First-principles data

| formula | symmetry | case | method | remark | result |
|---|---|---|---|---|---|
| Ni2Al3 | P-3m1 | free-standing 0.8 nm thick (11-20) film, 4 atomic layers | RPBE on rescaled r2SCAN geometries | - | electronic density of states at the Fermi energy, N(EF) 0.419 states/(eV atom) |
| TiSi (titanium monosilicide) | Pnma | isolated [010] nanowire with a diameter of 1.36 nm, made, wire stoichiometry Ti18Si18, 36 atoms in the 1D unit cell | r2SCAN | magnetic here, unlike the bulk, perhaps spuriously; functionals differ widely on its moments; another spin state competes | electronic density of states at the Fermi energy, N(EF) 0.473 states/(eV atom) |
| Ru2Al3 | I4/mmm | antisite disorder, long-range order parameter 0.50, where 1 is ordered and 0 random, begun with parallel moments | LDA on PBEsol geometries | a cell changed shape, which a film might not allow; relaxed without spin | electronic density of states at the Fermi energy, N(EF) 0.50 states/(eV atom); energy per atom relative to the perfect crystal 0.272 eV atom⁻¹ |
| a-Ti72Si18O10 | - | melt-quench model | LDA on PBEsol geometries | a learned potential made the glass | Fermi-level density of states 0.97 states/(eV atom) |
| amorphous Ni2Si | - | melt-quenched, begun with parallel moments | r2SCAN on PBEsol geometries | this functional tends to overestimate metals' moments; a learned potential made the glass | Fermi-level density of states 0.48 states/(eV atom); energy above the Pnma crystal 0.140 eV/atom |
| Al3Sc (scandium trialuminide) | Pm-3m | random substitution of aluminum by tungsten, concentration 4% on the aluminum sublattice, 2.9 per 100 sites overall | PBEsol | - | electronic density of states at the Fermi energy, N(EF) 0.37 states/(eV atom) |
| Pt2Al3 | P-3m1 | isolated [2-1-10] nanowire with a diameter of 0.49 nm, made, wire stoichiometry Al3Pt2, 5 atoms in the 1D unit cell | PBEsol + non-self-consistent spin-orbit coupling on rescaled r2SCAN geometries | partly reconstructed from the ideal cut | electronic density of states at the Fermi energy, N(EF) 0.356 states/(eV atom) |
| NiSi2 (nickel disilicide) | Fm-3m | random substitution of silicon by aluminum, concentration 18% on the silicon sublattice, 12.1 per 100 sites overall | PBEsol | - | electronic density of states at the Fermi energy, N(EF) 0.19 states/(eV atom) |
| PdSi | Pnma | free-standing 0.64 nm diameter [100] nanowire, 12 atoms per repeat, as Pd6Si6 | PBEsol + non-self-consistent spin-orbit coupling on rescaled r2SCAN geometries | - | electronic density of states at the Fermi energy, N(EF) 0.568 states/(eV atom) |
| WSi2 (tungsten disilicide) | I4/mmm | free-standing (110) slab, 4.09 nm thick,, number of atomic layers N = 18 | r2SCAN | - | electronic density of states at the Fermi energy, N(EF) 0.181 states/(eV atom) |
| CaSi2 (calcium disilicide) | R-3m | random substitution of calcium by silicon, concentration 18% on the calcium sublattice, 6.1 per 100 sites overall | LDA on PBEsol geometries | many defects may have changed form on relaxing; not fully relaxed | electronic density of states at the Fermi energy, N(EF) 0.26 states/(eV atom) |
| PtAl | P2_13 | free-standing (100) slab, 3.9 nm thick,, 32 atomic layers thick, both Al/Pt surface layers 0.92 Å above the subsurface Al/Pt layer as cut | PBEsol + non-self-consistent spin-orbit coupling on rescaled r2SCAN geometries | - | electronic density of states at the Fermi energy, N(EF) 0.140 states/(eV atom) |
| Mo (molybdenum) | Im-3m | random substitution of molybdenum by chromium, 6.0 for every 100 sites of the host lattice, starting from ferromagnetic order | LDA on PBEsol geometries | - | electronic density of states at the Fermi energy, N(EF) 0.58 states/(eV atom) |
| Al | Fm-3m | randomly placed Br atoms on Al sites, 2.9 per 100 lattice sites | PBEsol | many defects may have changed form on relaxing | electronic density of states at the Fermi energy, N(EF) 0.41 states/(eV atom) |
| Al3Ti (titanium trialuminide) | I4/mmm | random substitution of aluminum by titanium, D022 (TiAl3-type), site fraction 6.2 per 100, equivalent to 8% of Al sites, ferromagnetic initial spin configuration | r2SCAN on PBEsol geometries | this functional tends to overestimate metals' moments; relaxed without spin | electronic density of states at the Fermi energy, N(EF) 0.50 states/(eV atom) |
| OsAl | Pm-3m | free-standing (110) slab, 0.85 nm thick,, number of atomic layers N = 4 | RPBE on rescaled r2SCAN geometries | - | electronic density of states at the Fermi energy, N(EF) 0.853 states/(eV atom) |
| ScAl | Pm-3m | isolated [100] nanowire with a diameter of 0.47 nm, made, wire stoichiometry Al2Sc, 3 atoms in the 1D unit cell | r2SCAN | the relaxation wasn't fully converged; magnetic here, unlike the bulk, perhaps spuriously | electronic density of states at the Fermi energy, N(EF) 0.726 states/(eV atom) |
| ZrN (zirconium nitride) | Fm-3m | free-standing (100) slab, 2.98 nm thick,, number of atomic layers N = 13 | r2SCAN | - | electronic density of states at the Fermi energy, N(EF) 0.315 states/(eV atom) |
| NiAl (nickel monoaluminide) | Pm-3m | random substitution of aluminum by germanium, concentration 24% on the aluminum sublattice, 11.8 per 100 sites overall | PBEsol | - | electronic density of states at the Fermi energy, N(EF) 0.35 states/(eV atom) |
| Cu (copper) | Fm-3m | random substitution of copper by cobalt, 12.0 for every 100 sites of the host lattice, starting from ferromagnetic order | PBEsol | from only two cells | electronic density of states at the Fermi energy, N(EF) 0.56 states/(eV atom) |
| Ta2N | P-3m1 | free-standing 1.08 nm diameter [2-1-10] nanowire, 21 atoms per repeat, as Ta14N7 | r2SCAN | magnetic here, unlike the bulk, perhaps spuriously | electronic density of states at the Fermi energy, N(EF) 0.315 states/(eV atom) |
| a-Ru60Al15C25 | - | melt-quench model | LDA on PBEsol geometries | some light atoms bonded to each other; not fully relaxed; a learned potential made the glass | Fermi-level density of states 0.70 states/(eV atom) |
| CoSi2 (cobalt disilicide) | Fm-3m | random substitution of cobalt by nickel, concentration 75% on the cobalt sublattice, 25.1 per 100 sites overall | LDA on PBEsol geometries | - | electronic density of states at the Fermi energy, N(EF) 0.25 states/(eV atom) |
| CaSi | Cmcm | randomly placed Ca atoms on Si sites, 6.2 per 100 lattice sites, or 12% of the Si sites | r2SCAN on PBEsol geometries | many defects may have changed form on relaxing | electronic density of states at the Fermi energy, N(EF) 0.48 states/(eV atom) |
| Ir (iridium) | Fm-3m | random substitution of iridium by niobium, defect-to-lattice-site ratio 2.9:100 | PBEsol | - | electronic density of states at the Fermi energy, N(EF) 0.88 states/(eV atom) |
| CuAl2 | I4/mcm | randomly placed Ti atoms on Al sites, 2.9 per 100 lattice sites, or 4% of the Al sites | PBEsol | - | electronic density of states at the Fermi energy, N(EF) 0.36 states/(eV atom) |
| Co (cobalt) | P6_3/mmc | randomly located nitrogen interstitial defects (N_i), 12.0 for every 100 sites of the host lattice, starting from ferromagnetic order | r2SCAN on PBEsol geometries | this functional tends to overestimate metals' moments | electronic density of states at the Fermi energy, N(EF) 0.79 states/(eV atom) |
| Os2Al3 | I4/mmm | isolated [100] nanowire with a diameter of 0.75 nm, made, wire stoichiometry Al6Os4, 10 atoms in the 1D unit cell | RPBE on rescaled r2SCAN geometries | functionals differ widely on its moments | electronic density of states at the Fermi energy, N(EF) 0.881 states/(eV atom) |
| ZrSi2 (zirconium disilicide) | Cmcm | isolated [100] nanowire with a diameter of 0.83 nm, made, wire stoichiometry Zr4Si8, 12 atoms in the 1D unit cell | PBEsol + non-self-consistent spin-orbit coupling on rescaled r2SCAN geometries | partly reconstructed from the ideal cut | electronic density of states at the Fermi energy, N(EF) 0.340 states/(eV atom) |
| a-W30Si45N25 | - | melt-quench model | LDA on PBEsol geometries | not fully relaxed; a learned potential made the glass | Fermi-level density of states 0.33 states/(eV atom) |
| TiSi2 (titanium disilicide) | Fddd | random substitution of silicon by zinc, concentration 4% on the silicon sublattice, 2.9 per 100 sites overall | PBEsol | - | electronic density of states at the Fermi energy, N(EF) 0.43 states/(eV atom) |
| Re | P63/mmc | free-standing 2.9 nm thick (0001) film, 13 atomic layers | RPBE on rescaled r2SCAN geometries | a lower magnetic state may have been missed | electronic density of states at the Fermi energy, N(EF) 0.770 states/(eV atom) |